CaZnGa4O8 (F-43m)
functional: LDA (VWN)
remark: doubtful: it includes the strain energy of another functional's geometry
enthalpy of mixing ΔH_mix from the Fd-3m end members ZnGa2O4 and CaGa2O4: 16.16 meV atom⁻¹